Calculated properties

wurtzite CdS [P63mc], interstitial Si, with the pure elements as reservoirs
functional: rev-vdW-DF2 with HSE06 band edges
remark: a lower state may be missing; not checked against measurements
formation energy with Fermi level in mid gap: 1.96 eV
most stable charge with Fermi level in mid gap: 2 e

magnesium oxide, Se incorporated on the O sublattice, atoms exchanged with reservoirs of the pure elements
functional: r2SCAN with HSE06 band edges
remark: not checked against measurements
formation energy with Fermi level in mid gap: 7.58 eV
most stable charge with Fermi level in mid gap: 0.00 e

rhombohedral aluminum fluoride, Mo incorporated on the Al sublattice, atoms exchanged with reservoirs of the pure elements
functional: rev-vdW-DF2 with HSE06 band edges
remark: not checked against measurements
formation energy with Fermi level in mid gap: 6.07 eV
most stable charge with Fermi level in mid gap: 0.00 e

zircon-type ZrSiO4, P incorporated on the Zr sublattice, atoms exchanged with reservoirs of the pure elements
functional: HSE06
remark: a hybrid suits this metal reservoir poorly; not checked against measurements
formation energy with Fermi level in mid gap: 9.98 eV
most stable charge with Fermi level in mid gap: -1 e
formation energy with Fermi level at valence band top (charge +1): 7.74 eV
formation energy with Fermi level at valence band top (charge -1): 13.21 eV
formation energy with Fermi level at valence band top (charge -2): 19.37 eV
formation energy with Fermi level at valence band top (charge -3): 25.59 eV

C [Fd-3m], interstitial O, with the pure elements as reservoirs
functional: r2SCAN with HSE06 band edges
remark: a lower state may be missing; not checked against measurements
formation energy with Fermi level in mid gap: 7.44 eV
most stable charge with Fermi level in mid gap: 0.00 e

monoclinic arsenic telluride, Sb incorporated on the Te sublattice, Wyckoff letter i, multiplicity 4, first shell of 3 As, mean neighbour distance 2.82 Å, atoms exchanged with the pure elements
functional: rev-vdW-DF2 with HSE06 band edges
remark: not checked against measurements
formation energy with Fermi level in mid gap: 0.46 eV
most stable charge with Fermi level in mid gap: -1 e

cristobalite-like germanium diselenide [I-42d], Sb incorporated on the Ge sublattice, atoms exchanged with reservoirs of the pure elements
functional: r2SCAN+rVV10 with HSE06 band edges
remark: not checked against measurements
formation energy with Fermi level in mid gap: 1.20 eV
most stable charge with Fermi level in mid gap: -1 e

ceria (CeO2) [Fm-3m], Ti interstitial, atoms exchanged with reservoirs of the pure elements
functional: r2SCAN with HSE06 band edges
remark: a lower state may be missing; not checked against measurements
formation energy with Fermi level in mid gap: -3.48 eV
most stable charge with Fermi level in mid gap: 4 e

tetragonal lead titanate, Co incorporated on the Pb sublattice, atoms exchanged with reservoirs of the pure elements
functional: HSE06
remark: a hybrid suits this metal reservoir poorly; not checked against measurements
formation energy with Fermi level in mid gap: -0.16 eV
most stable charge with Fermi level in mid gap: 0.00 e
formation energy with Fermi level at valence band top (charge +1): -1.08 eV
formation energy with Fermi level at valence band top (charge 0): -0.16 eV
formation energy with Fermi level at valence band top (charge -1): 2.75 eV

hexagonal boron nitride, Er incorporated on the B sublattice, atoms exchanged with reservoirs of the pure elements
functional: HSE06
remark: the guest's 4f shell is frozen; not checked against measurements
formation energy with Fermi level in mid gap: 3.73 eV
most stable charge with Fermi level in mid gap: 0.00 e
formation energy with Fermi level at valence band top (charge +1): 3.13 eV
formation energy with Fermi level at valence band top (charge 0): 3.73 eV
formation energy with Fermi level at valence band top (charge -1): 8.85 eV

cadmoselite (cadmium selenide), F interstitial, atoms exchanged with reservoirs of the pure elements
functional: HSE06
remark: a lower state may be missing; not checked against measurements
formation energy with Fermi level in mid gap: -1.67 eV
most stable charge with Fermi level in mid gap: -1 e
formation energy with Fermi level at valence band top (charge +1): -1.47 eV
formation energy with Fermi level at valence band top (charge -1): -0.88 eV

rutile (titanium dioxide), Ni interstitial, atoms exchanged with reservoirs of the pure elements
functional: HSE06
remark: a lower state may be missing; a hybrid suits this metal reservoir poorly; not checked against measurements
formation energy with Fermi level in mid gap: -1.46 eV
most stable charge with Fermi level in mid gap: 2 e
formation energy with Fermi level at valence band top (charge +4): -7.14 eV
formation energy with Fermi level at valence band top (charge +3): -6.32 eV
formation energy with Fermi level at valence band top (charge +2): -4.87 eV
formation energy with Fermi level at valence band top (charge 0): 1.89 eV

trigonal tellurium, C interstitial, atoms exchanged with reservoirs of the pure elements
functional: HSE06
remark: an unsure finite-size correction; a lower state may be missing; not checked against measurements
formation energy with Fermi level in mid gap: 4.57 eV
most stable charge with Fermi level in mid gap: -1 e
formation energy with Fermi level at valence band top (charge +2): 4.31 eV
formation energy with Fermi level at valence band top (charge +1): 4.42 eV
formation energy with Fermi level at valence band top (charge 0): 4.62 eV
formation energy with Fermi level at valence band top (charge -1): 4.93 eV

2H-tungsten disulfide [P63/mmc], Fe incorporated on the W sublattice, atoms exchanged with reservoirs of the pure elements
functional: rev-vdW-DF2 with HSE06 band edges
remark: not checked against measurements
formation energy with Fermi level in mid gap: 2.97 eV
most stable charge with Fermi level in mid gap: 0.00 e

ordered Ga0.125Al0.875N [Cm], Fe interstitial, ordered compound, μ_i set to the pure elements
functional: r2SCAN with HSE06 band edges
remark: a lower state may be missing; not checked against measurements
formation energy with Fermi level in mid gap: 5.77 eV
most stable charge with Fermi level in mid gap: 1 e

ordered Hf0.5Zr0.5O2 [Cmmm], Na incorporated on the Hf sublattice, atoms exchanged with reservoirs of the pure elements
functional: r2SCAN with HSE06 band edges
remark: not checked against measurements
formation energy with Fermi level in mid gap: 7.24 eV
most stable charge with Fermi level in mid gap: -3 e

monoclinic HfO2 [P21/c], Mg on Hf's site, with the pure elements as reservoirs
functional: HSE06
remark: a hybrid suits this metal reservoir poorly; not checked against measurements
formation energy with Fermi level in mid gap: 4.53 eV
most stable charge with Fermi level in mid gap: -2 e
formation energy with Fermi level at valence band top (charge 0): 7.59 eV
formation energy with Fermi level at valence band top (charge -2): 10.21 eV

gallium nitride, Mn incorporated on the Ga sublattice, atoms exchanged with reservoirs of the pure elements
functional: r2SCAN with HSE06 band edges
remark: not checked against measurements
formation energy with Fermi level in mid gap: 1.32 eV
most stable charge with Fermi level in mid gap: 0.00 e

zinc-blende boron phosphide, Ni incorporated on the B sublattice, atoms exchanged with reservoirs of the pure elements
functional: r2SCAN with HSE06 band edges
remark: not checked against measurements
formation energy with Fermi level in mid gap: 2.72 eV
most stable charge with Fermi level in mid gap: 0.00 e

zinc-blende AlP [F-43m], Si on Al's site, with the pure elements as reservoirs
functional: rev-vdW-DF2 with HSE06 band edges
remark: not checked against measurements
formation energy with Fermi level in mid gap: 0.96 eV
most stable charge with Fermi level in mid gap: 1 e

monoclinic zirconia [P21/c], Sc incorporated on the Zr sublattice, atoms exchanged with reservoirs of the pure elements
functional: r2SCAN with HSE06 band edges
remark: not checked against measurements
formation energy with Fermi level in mid gap: 0.96 eV
most stable charge with Fermi level in mid gap: -1 e

B-tantalum pentoxide, Cd incorporated on the Ta sublattice, atoms exchanged with reservoirs of the pure elements
functional: r2SCAN with HSE06 band edges
remark: not checked against measurements
formation energy with Fermi level in mid gap: 8.78 eV
most stable charge with Fermi level in mid gap: -3 e

B-niobium pentoxide [C2/c], Ta interstitial, atoms exchanged with reservoirs of the pure elements
functional: HSE06
remark: a lower state may be missing; an unsure finite-size correction; the guest may have taken a host atom's site; a hybrid suits this metal reservoir poorly; not checked against measurements
formation energy with Fermi level in mid gap: -8.25 eV
most stable charge with Fermi level in mid gap: 5 e
formation energy with Fermi level at valence band top (charge +5): -18.68 eV

CuAu-ordered GaAlAs2 [P-4m2], Sb on Al's site, an ordered alloy, with the pure elements as reservoirs
functional: r2SCAN with HSE06 band edges
remark: not checked against measurements
formation energy with Fermi level in mid gap: 2.86 eV
most stable charge with Fermi level in mid gap: 1 e